Calculated properties

potassium strontium vanadate (Pnma), gap: G0W0 | the Bethe-Salpeter equation (on r2SCAN's bands) | binding energy of the lowest singlet exciton by the Bethe-Salpeter equation 2.390 eV | separation of the lowest singlet from the first that isn't dark 281 meV | height of the lowest singlet exciton above the lowest triplet 372.2 meV
ZrMnSi (Pnma) | DFT-r2SCAN | largest atomic moment 3.25 μB | magnetisation 0.00 T | size of the spin polarisation at Fermi level 0.00 % | lead of parallel spins over the best other order -71 meV per magnetic atom
Zn<sub>2</sub>VN<sub>3</sub> (Cmc2<sub>1</sub>) | DD-RSH-CAM with spin-orbit coupling | computed excess of the least direct gap over the band gap by DD-RSH-CAM 0.17 eV
Zn5TeSe4 (I-4) | DFT (LDA) | bulk modulus 68 GPa
WAl5 (P6322), (10-11) surface | DFT-r2SCAN | work function 4.3 eV
ordered BaZr<sub>0.75</sub>Ti<sub>0.25</sub>O<sub>3</sub> (P4/mmm) | DFT-HSE06 | net moment 0.0 μB per atom
strontium iron tungstate (P2<sub>1</sub>/c) | DFT-HSE06 | energy of formation -2.5 eV per atom
Sc<sub>2</sub>PtSi<sub>3</sub> (Fmmm) | r2SCAN, at 300 K with vibrations | volume at 300 K with vibrations by r2SCAN 17.54 Å³ per atom